First-principles data

[r²SCAN+U] MnFe3(PO4)4 (space group Pm): elastic modulus c46 = 5.2 GPa
[r2SCAN] orthorhombic Pd6Au5As (space group Immm): mean imaginary dielectric constant ε₂ due to interband transitions at wavelengths of 800 to 2500 nm = 42
[r2SCAN] Y9Mg5Pt4 (space group P4/mmm): B_0 = 59 GPa
[r2SCAN] trigonal KGaGeO4 (space group P31c): electron band mass = 0.42 m₀
[r2SCAN] orthorhombic CaYCuSi3 (space group Fmmm) (remark: metallic, and in good metals electrons carry most of the heat): K/G = 1.34, longitudinal elastic wave velocity (v_l) = 6.67 km s⁻¹, transverse speed of sound = 4.08 km s⁻¹, average sound speed v_avg = 4.50 km s⁻¹, Debye temp. = 500 K, minimum lattice thermal conductivity = 1.1 W m-1 K-1
[HSE06] monoclinic Y2Sc4C3S3 (space group C2/c): calculated energy gap = 0.53 eV
[r2SCAN] orthorhombic La2Pd4In5 (space group Fmmm): per-atom electron population of the occupied In(5s) states = 1.0, band center ε_5s − E_F of occupied In states = -6.10 eV, per-atom electron population of the occupied In(5p) states = 2.1, band center ε_5p − E_F of occupied In states = -2.91 eV
[r2SCAN] YSc7 (space group Immm): mean Bader atomic volume of yttrium = 29.6 Å³, mean Bader atomic volume of scandium = 25.6 Å³
[r²SCAN+rVV10] monoclinic Rb3HBrCl (space group P21/m): absolute value of the nuclear quadrupole coupling constant of bromine = 2.76 MHz, highest-frequency Br NQR line = 1.42 MHz, principal EFG component V_zz at the Cl site = 0.35 ×10²¹ V/m², η_Q(Cl) = 0.09, absolute value of the nuclear quadrupole coupling constant of chlorine = 0.692 MHz, highest-frequency Cl NQR line = 0.347 MHz
[r2SCAN] orthorhombic PbTbCuSe3 (space group Pnma): principal EFG component V_zz at the Pb site = -6.34 ×10²¹ V/m², η_Q(Pb) = 0.18, principal EFG component V_zz at the Cu site = -1.29 ×10²¹ V/m², η_Q(Cu) = 0.17, absolute value of the nuclear quadrupole coupling constant of copper = 6.85 MHz, highest-frequency Cu NQR line = 3.44 MHz
[r2SCAN] monoclinic NiFeS4 (space group P21/c): K/G = 1.15, longitudinal elastic wave velocity (v_l) = 7.28 km s⁻¹, transverse speed of sound = 4.62 km s⁻¹, average sound speed v_avg = 5.09 km s⁻¹, Debye temp. = 625 K, minimum lattice thermal conductivity = 1.6 W m-1 K-1
[r2SCAN] tetragonal Y4Mg3 (space group I4/mmm): Y 4d partial density of states at the Fermi level per eV per Y atom = 0.76
[r²SCAN+rVV10] tetragonal CsNaS (space group P4/nmm): mean Bader atomic volume of cesium = 38.3 Å³, mean Bader atomic volume of sodium = 9.6 Å³, mean Bader atomic volume of sulfur = 40.6 Å³
[r2SCAN] monoclinic La3Ag4Al2 (space group C2/m): ω_p = 3.18 eV, RMS Fermi velocity = 3.32 ×10⁵ m/s, λ × ρ_0 = 18.4 ×10⁻¹⁶ Ω m², lowest plasma frequency ω_p = 2.62 eV, largest principal value of ω_p = 3.43 eV, resistivity–mean free path product along the best axis = 16.2 ×10⁻¹⁶ Ω m²
[r2SCAN] Li2PaPd5 (space group I4/mmm): mean imaginary dielectric constant ε₂ due to interband transitions at wavelengths of 800 to 2500 nm = 23
[r2SCAN] RbNdP4O12 (space group C2/c): per-atom electron population of the occupied Rb(4p) states = 6.0, occupied Rb 4p band centre relative to the VBM = -8.19 eV, per-atom electron population of the occupied Nd(5d) states = 1.1, occupied Nd 5d band centre relative to the VBM = -3.53 eV, per-atom electron population of the occupied P(3p) states = 1.1, occupied P 3p band centre relative to the VBM = -5.66 eV